Formula; Symmetry; Method; Calculated bandgap energy [eV]
In2GaN3; #36; DD-RSH-CAM with spin-orbit coupling; 1.41
KGaS2; I-42d; HSE06; 3.72
Mg3HfBe2B26; P-1; HSE06; 1.05
La2ZnNiO6; P21/c; HSEsol; 2.21
OsAs4; P21/c; HSE06; 0.52
Ba2AgReO6; #87; HSE06; 2.51
Cu2HfI6; #1; DD-r²SCANH with spin-orbit coupling; 2.85
Ta2Nb5B4C4; #71; r²SCAN; 0.00
Li2NiZnSb2; #33; r²SCAN; 0.00
RbKHf6Ti9C12O6; #188; r²SCAN; 0.00
Li3TlTiSe4; #62; HSE06; 2.69
ZnSCl2; #5; r²SCAN; 3.23